[DFT (r2SCAN)] beta1-Cu3Al (space group Fm-3m), Pd substituting for Al, 1 in 8: lattice parameter along the a axis = 5.789 Å, mean dopant-site bond length (CN = 8) = 2.544 Å, per-atom volume change ΔV/V_0 = 0.381 %